EtOH adsorbed on α-cristobalite SiO2(101) with 2.4 OSiMe3 and 2.4 OH per nm², coverage 0.61 per nm², intact; RPA+rSE@PBEsol//r2SCAN+rVV10 (remark: not checked against measurements; one of several forms of this termination); binding energy to the surface (negative if bound) -0.78 eV
NH adsorbate on a bare α-Al2O3(0001) slab, coverage 0.73 per nm², intact; HSE06-D3//r2SCAN+rVV10 (remark: not checked against measurements); binding energy to the surface (negative if bound) -1.60 eV